First-principles data

At the DFT-LDA level, a bilayer of α-In$_{2}$Se$_{3}$-type Al$_{2}$Se$_{3}$ (fourfold side up) on α-In$_{2}$Se$_{3}$-type Al$_{2}$Se$_{3}$ (fourfold side down) sliding from AbBcA BaCcB to AbBcA CbAaC stacking (stacking listed bottom to top, anions in uppercase) (remark: the same calculation in r2SCAN+rVV10 missed its lab check) shows a width of a shear domain wall (Frenkel-Kontorova model) of 4.65 nm. According to ωB97M-V/SMD//B3LYP-D4, the H$_{3}$PO$_{4}$-aided aqueous reaction of water with the SiBN model cluster Si(NH$_{2}$)$_{3}$-NHBH$_{2}$ that breaks the Si–N bond (associative pathway, 3 additional explicit waters, etchant concentration 1 mol/L) (remark: this method missed its lab check; probably overstates the barrier, as another protonated group would leave first; ωB97M-V's Si-N barriers are far below those from measured etch rates) has a gas-phase electronic part of the Gibbs energy barrier at 25 °C of 271.0 kJ/mol, a continuum solvation part of the Gibbs energy barrier at 25 °C of -169.7 kJ/mol, a zero-point part of the Gibbs energy barrier at 25 °C of -2.7 kJ/mol, a thermal enthalpy part of the Gibbs energy barrier at 25 °C of 0.7 kJ/mol and an entropic (-TΔS) part of the Gibbs energy barrier at 25 °C of -3.4 kJ/mol. At the PBEsol ΔSCF on r2SCAN+rVV10 geometries level, an N atom (in C6H18N3Zr; bonded to 2 C and Zr; one of 2 alike) of the adsorbed product of the step O-H* + Zr(NMe2)4 → O-Zr(NMe2)3* + HNMe2 on (010) β-Ga$_{2}$O$_{3}$ hydroxylated to 5.8 bridging and 5.8 terminal OH/nm² (surface concentration Γ = 0.73 nm⁻²) (remark: not checked against measurements; the product may have lower forms) shows a core-level N 1s binding-energy shift (relative to N bonded to 2 C and Zr in gaseous Zr(NMe2)4) of -0.75 eV. At the r²SCAN level, an In atom (neighbours O at 2.12, 2.15, 2.20 and 2.23 Å; H at 1.85 Å; nearest metal In at 3.30 Å; 1.85 Å from the defect) at an O vacancy holding one H (charge +1; as H on metal; the missing O was bonded to 2 In and 2 Ga; nearest metals Ga at 2.1 Å, In at 2.2 Å, Ga at 2.4 Å, In at 2.9 Å and In at 3.4 Å) in amorphous In-Ga oxide (In:Ga = 1:1) (remark: not checked against measurements; a learned potential made the glass; the structure isn't a minimum in HSE06; without the cell's charged background, about 0.2 eV higher per unit of positive charge; with the core hole its sign may differ) shows an initial-state In 1s binding-energy shift (relative to its element's mean in the defect-free film) of 0.75 eV and an initial-state In 1s binding-energy shift (relative to the same atom without the defect) of 0.38 eV.